First-principles data

Q: What does DFT-r2SCAN give for TiNbMn$_2$ (Fm-3m) (remark: metallic, and in good metals electrons carry most of the heat)?
A: The K/μ is 2.40, the P-wave velocity V$_P$ is 6.16 km s⁻¹, the transverse wave speed c$_T$ is 3.19 km s⁻¹, the Debye sound velocity v$_D$ is 3.57 km s⁻¹, the θ$_D$ is 444 K and the minimal lattice thermal conductivity (k$_{min}$) is 1.2 W/(m K).

Q: What does DFT-r2SCAN give for Ti2V2Ir (I4/mmm)?
A: The mean Bader effective charge Q$_B$ of Ti is 1.18 e, the mean Bader effective charge Q$_B$ of V is -0.24 e and the mean Bader effective charge Q$_B$ of Ir is -1.87 e.

Task: estimate the r²SCAN+U+rVV10 result for Ag6MnBr12 (R-3).
Answer: mean Bader atomic volume of silver 19.6 Å3, mean Bader atomic volume of manganese 11.5 Å3 and mean Bader atomic volume of bromine 31.5 Å3

Q: What does r²SCAN with spin–orbit coupling give for ZnGaCr$_4$S$_8$ (F-43m)?
A: The spin magnetization is 0.57 T.

Q: What does DFT-r2SCAN give for Ca$_2$MgPt$_4$Al$_3$ (P-4m2)?
A: The shear modulus of elasticity is 29.9 GPa, the tensile modulus is 82.1 GPa, the Poisson coefficient is 0.37, the theoretical density is 8.51 g/cc, the modulus of hydrostatic compression is 106 GPa and the A^U is 0.54.

Task: estimate the DFT-r2SCAN result for LiMg2Pt5 (I4/mmm).
Answer: mean Bader effective charge Q$_B$ of Li 0.86 e, mean Bader effective charge Q$_B$ of Mg 1.64 e and mean Bader effective charge Q$_B$ of Pt -0.83 e

Task: estimate the r²SCAN+rVV10 result for Cs$_2$Rb$_2$CdP$_2$ (R-3m).
Answer: m$_e$* (∥ ab) 0.33 m0 and electron effective mass along c 0.24 m0

Task: estimate the r²SCAN+U+rVV10 shifted to the HSE06 gap result for Tl$_2$MnTeO$_6$ (P-31c).
Answer: calculated blueshift of the absorption onset from the bandgap 0.67 eV, optical absorption edge at 10 μm⁻¹ (direct transitions only) 3.08 eV, 589 nm absorption coefficient due to k-conserving transitions 0.50 per μm and ideal solar cell efficiency for a 0.5 μm thick absorber with direct absorption only 12.3 %